DFT results

| formula | space group | method | result |
|---|---|---|---|
| AuGa2 | P4/mmm | PET-OMat-S (machine-learned potential) | lowest q = 0 optical phonon frequency ν_opt (minus sign if imaginary) 50.76 cm-1 |
| calcite-type vanadium borate | R-3c | optB88-vdW | density of states within about 0.2 eV of the Fermi energy 0.429 states/eV per atom; electron spin polarization in an energy window around EF 100 %; maximum site-projected spin moment 1.898 μB |